Task: estimate the r²SCAN result for Cu on the Al site at the Σ11 (113)[1-10] symmetric tilt grain boundary in L1_2 Al3Sc (1 solute atom per 1.11 nm²) (remark: not checked against measurements).
Answer: segregation energy from a substitutional site in bulk Al3Sc (negative if bound) (most stable site) 0.11 eV